{"compound": "Mg5Pd4Al", "space_group": "P4/mmm", "method": "r2SCAN", "unscreened free-carrier plasma energy ħω_p [eV]": 6.06, "minimum unscreened plasma energy over polarizations [eV]": 5.68, "lowest plasmon energy [eV]": 7.94, "Q_LSP (−ε′/ε″) at 633 nm": 1.1, "solar absorptivity of the opaque material [%]": 24, "T_vis of a 10 nm film [%]": 31}
{"compound": "La3AuIn3Ge2", "space_group": "P-62m", "method": "r2SCAN", "unscreened free-carrier plasma energy ħω_p [eV]": 2.64, "minimum unscreened plasma energy over polarizations [eV]": 2.27, "lowest plasmon energy [eV]": 11.98, "solar absorptivity of the opaque material [%]": 42, "T_vis of a 10 nm film [%]": 20, "spectral width of the indefinite-permittivity range [eV]": 0.00}
{"compound": "Th2Cd3Sn3", "space_group": "Pmmm", "method": "r2SCAN", "unscreened free-carrier plasma energy ħω_p [eV]": 5.01, "minimum unscreened plasma energy over polarizations [eV]": 4.79, "lowest plasmon energy [eV]": 12.99, "Q_LSP (−ε′/ε″) at 633 nm": 0.54, "solar absorptivity of the opaque material [%]": 31, "T_vis of a 10 nm film [%]": 26}
{"compound": "PdPtAuZn", "space_group": "F-43m", "method": "r2SCAN", "unscreened free-carrier plasma energy ħω_p [eV]": 5.89, "Q_LSP (−ε′/ε″) at 633 nm": 0.30, "solar absorptivity of the opaque material [%]": 36, "T_vis of a 10 nm film [%]": 26, "avg. Im ε_inter for λ from 800 to 2500 nm": 29}
{"compound": "Fe2RhAu", "space_group": "P4/mmm", "method": "r2SCAN", "unscreened free-carrier plasma energy ħω_p [eV]": 6.01, "minimum unscreened plasma energy over polarizations [eV]": 5.90, "Q_LSP (−ε′/ε″) at 633 nm": 0.36, "solar absorptivity of the opaque material [%]": 37, "T_vis of a 10 nm film [%]": 20, "spectral width of the indefinite-permittivity range [eV]": 0.00}
{"compound": "NbCo4Ga3", "space_group": "R-3m", "method": "r2SCAN", "unscreened free-carrier plasma energy ħω_p [eV]": 3.02, "minimum unscreened plasma energy over polarizations [eV]": 2.51, "lowest plasmon energy [eV]": 18.68, "solar absorptivity of the opaque material [%]": 48, "T_vis of a 10 nm film [%]": 19, "spectral width of the indefinite-permittivity range [eV]": 0.00}
{"compound": "MgTiRhIr", "space_group": "F-43m", "method": "r2SCAN", "unscreened free-carrier plasma energy ħω_p [eV]": 1.72, "lowest plasmon energy [eV]": 16.54, "solar absorptivity of the opaque material [%]": 42, "T_vis of a 10 nm film [%]": 24, "avg. Im ε_inter for λ from 800 to 2500 nm": 55}
{"compound": "Ba4CaNb3O12", "space_group": "Im-3m", "method": "r2SCAN", "unscreened free-carrier plasma energy ħω_p [eV]": 1.75, "lowest plasmon energy [eV]": 0.83, "width of the transparency window above the plasmon [eV]": 0.43, "solar absorptivity of the opaque material [%]": 84, "T_vis of a 10 nm film [%]": 96, "avg. Im ε_inter for λ from 800 to 2500 nm": 0.42}
{"compound": "Y2AgS", "space_group": "Cmcm", "method": "r2SCAN", "unscreened free-carrier plasma energy ħω_p [eV]": 3.43, "minimum unscreened plasma energy over polarizations [eV]": 1.97, "lowest plasmon energy [eV]": 12.08, "Q_LSP (−ε′/ε″) at 633 nm": 0.93, "solar absorptivity of the opaque material [%]": 42, "T_vis of a 10 nm film [%]": 52}
{"compound": "Hf4N", "space_group": "Pm-3m", "method": "r2SCAN", "unscreened free-carrier plasma energy ħω_p [eV]": 4.14, "lowest plasmon energy [eV]": 12.63, "Q_LSP (−ε′/ε″) at 633 nm": 0.03, "solar absorptivity of the opaque material [%]": 46, "T_vis of a 10 nm film [%]": 29, "avg. Im ε_inter for λ from 800 to 2500 nm": 27}
{"compound": "NiPdAuIn", "space_group": "Pmmm", "method": "r2SCAN", "unscreened free-carrier plasma energy ħω_p [eV]": 3.72, "minimum unscreened plasma energy over polarizations [eV]": 3.27, "Q_LSP (−ε′/ε″) at 633 nm": 0.29, "solar absorptivity of the opaque material [%]": 36, "T_vis of a 10 nm film [%]": 22, "spectral width of the indefinite-permittivity range [eV]": 0.00}
{"compound": "Ca3Rh2Ga4", "space_group": "C2/m", "method": "r2SCAN", "unscreened free-carrier plasma energy ħω_p [eV]": 3.39, "minimum unscreened plasma energy over polarizations [eV]": 1.90, "lowest plasmon energy [eV]": 13.49, "Q_LSP (−ε′/ε″) at 633 nm": 0.20, "solar absorptivity of the opaque material [%]": 42, "T_vis of a 10 nm film [%]": 34}
{"compound": "Sr2Pt3AgIn4", "space_group": "P-4m2", "method": "r2SCAN", "unscreened free-carrier plasma energy ħω_p [eV]": 4.56, "minimum unscreened plasma energy over polarizations [eV]": 3.60, "lowest plasmon energy [eV]": 10.41, "Q_LSP (−ε′/ε″) at 633 nm": 0.70, "solar absorptivity of the opaque material [%]": 32, "T_vis of a 10 nm film [%]": 34}
{"compound": "Th2ScAl3", "space_group": "P63/mmc", "method": "r2SCAN", "unscreened free-carrier plasma energy ħω_p [eV]": 2.64, "lowest plasmon energy [eV]": 13.89, "Q_LSP (−ε′/ε″) at 633 nm": 0.29, "solar absorptivity of the opaque material [%]": 32, "T_vis of a 10 nm film [%]": 15, "spectral width of the indefinite-permittivity range [eV]": 0.00}
{"compound": "AuSnBi2", "space_group": "P4/nmm", "method": "r²SCAN+rVV10", "unscreened free-carrier plasma energy ħω_p [eV]": 6.11, "minimum unscreened plasma energy over polarizations [eV]": 3.15, "lowest plasmon energy [eV]": 10.89, "Q_LSP (−ε′/ε″) at 633 nm": 0.63, "solar absorptivity of the opaque material [%]": 28, "T_vis of a 10 nm film [%]": 17}
{"compound": "ScMoCr4", "space_group": "F-43m", "method": "r2SCAN", "unscreened free-carrier plasma energy ħω_p [eV]": 4.42, "lowest plasmon energy [eV]": 10.46, "Q_LSP (−ε′/ε″) at 633 nm": 0.02, "solar absorptivity of the opaque material [%]": 36, "T_vis of a 10 nm film [%]": 9, "avg. Im ε_inter for λ from 800 to 2500 nm": 35}